Computed values

We ran EAM (force field) on WPd$_{12}$ [Im$\bar{3}$] and found that its modulus of rigidity (Hill average) is 41.33 GPa, its Hill-averaged Young's modulus is 115.3 GPa, its elastic tensor component C$_{11}$ is 270.6 GPa, its elastic tensor component C$_{12}$ is 137.7 GPa, its elastic tensor component C$_{44}$ is 29.78 GPa and its isotropic Poisson ratio (VRH) is 0.394. We ran r2SCAN+D3(BJ) on a 2D form of InGa$_{2}$Te$_{3}$ [Cm] (thickness 1 layer) and found that its ionization potential (IP) is 5.25 eV. When the (110) surface plane of In$_{4}$PAs$_{3}$ [Pmn2$_{1}$] (film thickness 8.3 Å) is calculated with MS1, the calculated minimum direct band gap is 0.995 eV. When the (010) surface plane of Sr$_{2}$AgAl [P2$_{1}$/m] (film thickness 4.7 Å) is calculated with HSE12s (remark: doubtful: it includes the strain energy of another functional's geometry), the surface formation energy is 0.57 J m-2. When a neutral V$_\text{F}$ center in CeSF (cerium fluorosulfide) [P4/nmm] (supercell size: 24 atoms) is calculated with DFT (PBEsol), the avg. 1NN radial relaxation around the defect (+ outward, − inward) is 0.005 Å and the largest displacement of a host atom is 0.063 Å. We ran DFT (r2SCAN) on SrAg3Ga2 [C2/m] and found that its shortest nearest-neighbor distance is 2.467 Å. We ran PET-OMat-S (machine-learned potential) on the (100) surface plane of YPd$_{3}$Au$_{4}$ [Immm] (film thickness 7.9 Å) and found that its surface formation energy is 1.17 J m-2. We ran DFT (PBEsol) on Sc$_{5}$Ru$_{4}$Au [P4/mmm] (remark: without LO-TO splitting) and found that its highest-frequency Γ mode without LO–TO splitting is 317 cm-1. When Pb substituting for In in NaAg2InCl6 [R3] (1 in 4) is calculated with TM (remark: doubtful), the total spin moment m$_{s}$ of the cell is 0.495 Bohr magnetons and the largest atomic spin magnetic moment is 0.051 Bohr magnetons. We ran DFT (r2SCAN) on the (110) surface plane of La$_{3}$Pt$_{4}$Ge$_{2}$ [C2/m] (film thickness 8.0 Å) and found that its electron work function is 3.32 eV. When the (110) surface plane of RhSn$_{4}$ [Ccce] (film thickness 11.1 Å) is calculated with mTASK, the electron work function is 3.87 eV. When the (10-10) surface of Hf2Si [P-62m] (18.8 Å film) is calculated with DFT (r2SCAN), the calculated band-gap energy is 0.00 eV. We ran DFT (r2SCAN) on the (110) surface plane of HfTa$_{2}$Mn$_{3}$ [P4/mmm] (film thickness 4.3 Å) and found that its DOS near E$_{F}$ (about ±0.2 eV) is 0.853 states/eV per atom, its spin polarisation of the electronic states near the Fermi level is -18.86 % and its largest atomic spin magnetic moment is 2.902 Bohr magnetons. We ran r2SCAN+D3(BJ) on a Zr$_\text{Mg}$ center in calcium titanate-type magnesium aluminium oxide (substituted fraction x = 1/6) and found that its total spin moment m$_{s}$ of the cell is 0.000 Bohr magnetons and its largest atomic spin magnetic moment is 0.043 Bohr magnetons. When Zr$_{6}$MoRh [I4/mmm] is calculated with BEEF-vdW, the DOS near E$_{F}$ (about ±0.2 eV) is 1.098 states/eV per atom. We ran DFT (r2SCAN) on the (11$\bar{2}$0) surface plane of TaCrAlC [P$\bar{6}$m2] (film thickness 7.4 Å) and found that its net magnetic moment μ is 0.55 μB/atom.